compound & symmetry & case & functional & result \\
\hline
In7AlAs5Sb3 & Pm, #6 & point defect V_{In}⁰ (site 7 of 7), 32-atom cell & DFT (r2SCAN) & mean outward shift of the defect site's first shell of neighbours -0.650 Å; largest shift of a host atom 2.384 Å \\
SnGeSSe3 & P3m1, #156 & point defect V_{Se}⁰ (site 1 of 6), 36-atom cell & r2SCAN+D3(BJ) & mean outward shift of the defect site's first shell of neighbours 0.015 Å; largest shift of a host atom 0.638 Å \\
Mg7ZnO8 & Cm, #8 & point defect V_{O}⁰ (site 2 of 8), 32-atom cell & hybrid DFT (HSE06) & mean outward shift of the defect site's first shell of neighbours -0.066 Å; largest shift of a host atom 0.264 Å \\
TaNb4VC3 & P3m1, #156 & point defect Ta_{V}⁰, 36-atom cell & DFT (r2SCAN) & mean outward shift of the defect site's first shell of neighbours 0.045 Å; largest shift of a host atom 0.049 Å \\
SnGe6Si & Cm, #8 & point defect V_{Ge}⁰ (site 5 of 12), 32-atom cell & DFT (r2SCAN) & mean outward shift of the defect site's first shell of neighbours -0.233 Å; largest shift of a host atom 0.668 Å \\
La3Rh2C2N3 & I4/mmm & neutral La vacancy (13-fold site), 50-atom cell & DFT (r2SCAN) & mean outward shift of the defect site's first shell of neighbours 0.045 Å; largest shift of a host atom 0.308 Å \\
Nb2Pd9Zn & P4/mmm, #123 & point defect V_{Nb}⁰, 24-atom cell & DFT (r2SCAN) & mean outward shift of the defect site's first shell of neighbours -0.005 Å; largest shift of a host atom 0.152 Å \\
Zn3Ga3Al & R-3 & neutral Zn-on-Ga antisite, 28-atom cell & DFT (r2SCAN) & mean outward shift of the defect site's first shell of neighbours -0.049 Å; largest shift of a host atom 0.125 Å \\
ZrTiSnS6 & P3m1, #156 & point defect V_{Ti}⁰, 36-atom cell & r2SCAN+D3(BJ) & mean outward shift of the defect site's first shell of neighbours 0.028 Å; largest shift of a host atom 0.122 Å \\
Ru2CoNi2Al3 & R3m, #160 & point defect Ru_{Al}⁰ (site 2 of 3), 32-atom cell & DFT (r2SCAN) & mean outward shift of the defect site's first shell of neighbours 0.050 Å; largest shift of a host atom 0.128 Å \\
In7P4As3 & Cm, #8 & point defect As_{In}⁰ (site 4 of 7), 42-atom cell & DFT (r2SCAN) & mean outward shift of the defect site's first shell of neighbours -0.017 Å; largest shift of a host atom 0.044 Å \\
Pb4S3Se & R-3m, #166 & point defect Se_{S}⁰ (site 2 of 2), 32-atom cell & DFT (r2SCAN) & mean outward shift of the defect site's first shell of neighbours 0.049 Å; largest shift of a host atom 0.050 Å \\
In3Al5N7P & P3m1, #156 & point defect V_{Al}⁰ (site 5 of 5), 48-atom cell & DFT (r2SCAN) & mean outward shift of the defect site's first shell of neighbours -0.151 Å; largest shift of a host atom 2.069 Å \\
perovskite-type TbRh3B & - & point defect V_{Rh}⁰, 35-atom cell & DFT (PBEsol) & mean outward shift of the defect site's first shell of neighbours -0.362 Å; largest shift of a host atom 0.362 Å \\
SrBiAs & Cmcm, #63 & point defect As_{Bi}⁰, 30-atom cell & DFT (r2SCAN) & mean outward shift of the defect site's first shell of neighbours -0.109 Å \\
Rh2Cu & P-3m1 & neutral Cu-on-Rh antisite, 27-atom cell & DFT (r2SCAN) & mean outward shift of the defect site's first shell of neighbours -0.010 Å; largest shift of a host atom 0.028 Å \\
Hf2CuZn6 & P-3m1 & neutral Zn vacancy, 27-atom cell & DFT (r2SCAN) & mean outward shift of the defect site's first shell of neighbours -0.271 Å; largest shift of a host atom 2.147 Å \\
Sc2GeSe4 & R3m, #160 & point defect Ge_{Se}⁰ (site 2 of 4), 28-atom cell & r2SCAN+rVV10 & mean outward shift of the defect site's first shell of neighbours 0.010 Å; largest shift of a host atom 0.071 Å \\
TiWN2 & P3m1 & neutral W vacancy (site 2 of 2), 32-atom cell & DFT (r2SCAN) & mean outward shift of the defect site's first shell of neighbours 0.093 Å; largest shift of a host atom 0.283 Å \\
SnZrCl6 & R-3, #148 & point defect V_{Sn}⁰, 32-atom cell & DFT (PBEsol) & mean outward shift of the defect site's first shell of neighbours 0.060 Å; largest shift of a host atom 1.084 Å \\
CuAl7 & Fm-3m, #225 & point defect V_{Al}⁰ (next to 10 Al and 2 Cu), 64-atom cell & DFT (r2SCAN) & mean outward shift of the defect site's first shell of neighbours -0.036 Å; largest shift of a host atom 0.083 Å \\
MgZnAl & P31m, #157 & point defect V_{Zn}⁰ (next to 6 Al and 3 Mg), 27-atom cell & DFT (r2SCAN) & mean outward shift of the defect site's first shell of neighbours -0.069 Å; largest shift of a host atom 0.093 Å \\
ScBiO3 & R-3 & neutral Sc vacancy, 30-atom cell & DFT (r2SCAN) & mean outward shift of the defect site's first shell of neighbours 0.367 Å; largest shift of a host atom 0.595 Å \\
Zr2NbCN2 & I4/mmm, #139 & point defect V_{Nb}⁰, 30-atom cell & DFT (r2SCAN) & mean outward shift of the defect site's first shell of neighbours 0.075 Å; largest shift of a host atom 0.154 Å \\